First-principles data

We ran r2SCAN+D4 on Bi1 Br2 F1 [Immm] and found that its cell volume per atom is 30.1 Å3/atom.
We ran r2SCAN+rVV10 on Ga3 N20 O56 Rh1 [P1] and found that its cell volume per atom is 12.2 Å3/atom.
We ran r2SCAN+rVV10 on SrAc5Te8 [I-4] and found that its ΔEf is -1.93 eV atom⁻¹.
When SrMg3Cr8F48 [P-1] is calculated with r2SCAN+U+rVV10, the theoretical density is 3.33 g cm⁻³ and the energy above the lowest-energy combination of other phases is 13 meV atom⁻¹.
When a neutral Ni-site vacancy in Fe3 Ni4 [I4/mmm] is calculated with r2SCAN meta-GGA, the change in net spin moment caused by a single vacancy is -0.25 Bohr magnetons.
We ran HSE06+D3 on P2Te3 [R-3m] and found that its ΔEf is 0.18 eV atom⁻¹.
We ran the study of a defect in DD-RSH-CAM (with r2SCAN+rVV10's lattice and size correction) on H in an interstitial position in N2 O14 S3 [Cc] and found that its defect acceptor level above the VBM (DD-RSH-CAM) is 4.34 eV, its deepest defect level from the nearest band edge (DD-RSH-CAM) is 3.62 eV, its DD-RSH-CAM donor ionization energy of interstitial hydrogen (level below EC) is 4.26 eV and its DD-RSH-CAM formation energy of H_i⁺ at the VBM referenced to H₂ gas is -3.89 eV.
We ran HSE06 hybrid DFT on barium metaplumbate (BaPbO₃) [Imma] and found that its theoretical Eg (direct) is 0.53 eV and its theoretical band gap including spin-orbit coupling is 0.51 eV.
We ran r2SCAN meta-GGA on Li5YS4 [Immm] and found that its cell volume per atom is 18.5 Å3/atom.
When a (210)-oriented Ir1 Mo1 Ti2 surface [Fm-3m] is calculated with r2SCAN+rVV10, the γ_surf is 3.22 J m-2.
We ran RPBE on a (101)-oriented Hg1 Sb4 Sn2 Zn1 surface [I-4] and found that its γ_surf is 0.25 J m-2.
We ran r2SCAN+rVV10 on Cl4 Mg1 Rb2 [I4/mmm] and found that its total magnetic moment per atom is 0.00 Bohr magnetons per atom.